Simulation summary

According to r2SCAN, K3SiF7 in P4/mbm has a mean net atomic charge of K from Bader analysis of 0.91 e, a mean net atomic charge of Si from Bader analysis of 3.41 e and a mean net atomic charge of F from Bader analysis of -0.88 e.
According to r2SCAN, V10Mn in C2/m has a mean net atomic charge of V from Bader analysis of 0.09 e and a mean net atomic charge of Mn from Bader analysis of -0.94 e.
At the r2SCAN level, Cr2Mn5N2 in C2/m shows a mean net atomic charge of Cr from Bader analysis of 0.34 e, a mean net atomic charge of Mn from Bader analysis of 0.53 e and a mean net atomic charge of N from Bader analysis of -1.65 e.
According to r2SCAN+rVV10, MgSn3Te4 in P4/mmm has a mean net atomic charge of Mg from Bader analysis of 1.62 e, a mean net atomic charge of Sn from Bader analysis of 0.69 e and a mean net atomic charge of Te from Bader analysis of -0.93 e.
At the r2SCAN+rVV10 level, Sr4InBi8 in Pmm2 shows a mean net atomic charge of Sr from Bader analysis of 1.37 e, a mean net atomic charge of In from Bader analysis of -0.14 e and a mean net atomic charge of Bi from Bader analysis of -0.67 e.
According to r2SCAN, Ag5AlF8 in I-4 has a mean net atomic charge of Ag from Bader analysis of 0.75 e, a mean net atomic charge of Al from Bader analysis of 2.62 e and a mean net atomic charge of F from Bader analysis of -0.80 e.
At the r2SCAN+rVV10 level, SbSe in Imm2 shows a mean net atomic charge of Sb from Bader analysis of 0.63 e and a mean net atomic charge of Se from Bader analysis of -0.63 e.
According to r2SCAN, Ir6Ga5Al in Immm has a mean net atomic charge of Ir from Bader analysis of -1.11 e, a mean net atomic charge of Ga from Bader analysis of 0.88 e and a mean net atomic charge of Al from Bader analysis of 2.26 e.
At the r2SCAN+rVV10 level, C12H14BrNO2 in P21 shows a mean net atomic charge of C from Bader analysis of 0.13 e, a mean net atomic charge of H from Bader analysis of 0.08 e, a mean net atomic charge of O from Bader analysis of -1.01 e, a mean net atomic charge of N from Bader analysis of -0.68 e and a mean net atomic charge of Br from Bader analysis of -0.10 e.
At the r2SCAN level, stannite-type copper zinc germanium sulfide shows a mean net atomic charge of Cu from Bader analysis of 0.54 e, a mean net atomic charge of Zn from Bader analysis of 0.96 e, a mean net atomic charge of Ge from Bader analysis of 1.36 e and a mean net atomic charge of S from Bader analysis of -0.85 e.
At the r2SCAN+rVV10 level, RbNa3Pa4S12 in Im-3 shows a mean net atomic charge of Rb from Bader analysis of 0.83 e, a mean net atomic charge of Na from Bader analysis of 0.88 e, a mean net atomic charge of Pa from Bader analysis of 2.36 e and a mean net atomic charge of S from Bader analysis of -1.08 e.
At the r2SCAN level, FeCuZn in Pbcm shows a mean net atomic charge of Fe from Bader analysis of 0.06 e, a mean net atomic charge of Cu from Bader analysis of -0.13 e and a mean net atomic charge of Zn from Bader analysis of 0.06 e.
At the r2SCAN+rVV10 level, BiNiSe in P3m1 shows a mean net atomic charge of Bi from Bader analysis of 0.51 e, a mean net atomic charge of Ni from Bader analysis of 0.04 e and a mean net atomic charge of Se from Bader analysis of -0.55 e.
At the r2SCAN level, Ge(TeO3)2 in P21/c shows a mean net atomic charge of Ge from Bader analysis of 2.57 e, a mean net atomic charge of Te from Bader analysis of 2.42 e and a mean net atomic charge of O from Bader analysis of -1.23 e.
According to r2SCAN, V14Cr in P42/mnm has a mean net atomic charge of V from Bader analysis of 0.07 e and a mean net atomic charge of Cr from Bader analysis of -0.97 e.
At the r2SCAN+rVV10 level, InTiTe2 in R3m shows a mean net atomic charge of In from Bader analysis of 0.52 e, a mean net atomic charge of Ti from Bader analysis of 1.41 e and a mean net atomic charge of Te from Bader analysis of -0.97 e.
At the r2SCAN level, Sr2Pt7O18 in P-1 shows a mean net atomic charge of Sr from Bader analysis of 1.70 e, a mean net atomic charge of Pt from Bader analysis of 1.74 e and a mean net atomic charge of O from Bader analysis of -0.86 e.
According to r2SCAN, Y4MgZn in P4/mmm has a mean net atomic charge of Mg from Bader analysis of -1.00 e and a mean net atomic charge of Zn from Bader analysis of -1.65 e.
At the r2SCAN level, marcasite-type manganese diantimonide in Pnnm shows a mean net atomic charge of Mn from Bader analysis of 0.58 e and a mean net atomic charge of Sb from Bader analysis of -0.29 e.
According to r2SCAN, NaGdW2O8 in I-4 has a mean net atomic charge of Na from Bader analysis of 0.90 e, a mean net atomic charge of Gd from Bader analysis of 2.29 e, a mean net atomic charge of W from Bader analysis of 3.00 e and a mean net atomic charge of O from Bader analysis of -1.15 e.
At the r2SCAN level, Cs6K7 in P63/mmc shows a mean net atomic charge of Cs from Bader analysis of 0.37 e and a mean net atomic charge of K from Bader analysis of -0.19 e.
At the r2SCAN level, Mg3Al13 in Amm2 shows a mean net atomic charge of Mg from Bader analysis of 1.53 e and a mean net atomic charge of Al from Bader analysis of -0.35 e.
At the r2SCAN+U level, weberite Na2CuGaF7 shows a mean net atomic charge of Na from Bader analysis of 0.92 e, a mean net atomic charge of Cu from Bader analysis of 1.47 e, a mean net atomic charge of Ga from Bader analysis of 2.20 e and a mean net atomic charge of F from Bader analysis of -0.79 e.
At the r2SCAN+rVV10 level, HgGa4Sb4Se in R3m shows a mean net atomic charge of Hg from Bader analysis of 0.25 e, a mean net atomic charge of Ga from Bader analysis of 0.42 e, a mean net atomic charge of Sb from Bader analysis of -0.33 e and a mean net atomic charge of Se from Bader analysis of -0.60 e.
At the r2SCAN level, HfNbMn2 in P4/mmm shows a mean net atomic charge of Hf from Bader analysis of 0.89 e, a mean net atomic charge of Nb from Bader analysis of -0.07 e and a mean net atomic charge of Mn from Bader analysis of -0.41 e.
At the r2SCAN level, Sr2CaRh3O8 in R3m shows a mean net atomic charge of Sr from Bader analysis of 1.57 e, a mean net atomic charge of Ca from Bader analysis of 1.57 e, a mean net atomic charge of Rh from Bader analysis of 1.39 e and a mean net atomic charge of O from Bader analysis of -1.11 e.
At the r2SCAN level, Ag8GaAl2 in C2/m shows a mean net atomic charge of Ag from Bader analysis of -0.29 e, a mean net atomic charge of Ga from Bader analysis of 0.26 e and a mean net atomic charge of Al from Bader analysis of 1.05 e.
According to r2SCAN, VCr4Ga in C2/m has a mean net atomic charge of V from Bader analysis of 0.48 e, a mean net atomic charge of Cr from Bader analysis of 0.03 e and a mean net atomic charge of Ga from Bader analysis of -0.62 e.
According to r2SCAN, YCrSi2 in Cmcm has a mean net atomic charge of Y from Bader analysis of 1.64 e, a mean net atomic charge of Cr from Bader analysis of 0.43 e and a mean net atomic charge of Si from Bader analysis of -1.03 e.
At the r2SCAN+rVV10 level, Fr4Ag6S5 in P31m shows a mean net atomic charge of Fr from Bader analysis of 0.81 e, a mean net atomic charge of Ag from Bader analysis of 0.19 e and a mean net atomic charge of S from Bader analysis of -0.87 e.
According to r2SCAN, Sr3Ag2Al9 in Immm has a mean net atomic charge of Sr from Bader analysis of 1.27 e, a mean net atomic charge of Ag from Bader analysis of -1.04 e and a mean net atomic charge of Al from Bader analysis of -0.19 e.
According to r2SCAN, Ag6MoF12 in R-3 has a mean net atomic charge of Ag from Bader analysis of 0.88 e, a mean net atomic charge of Mo from Bader analysis of 2.88 e and a mean net atomic charge of F from Bader analysis of -0.68 e.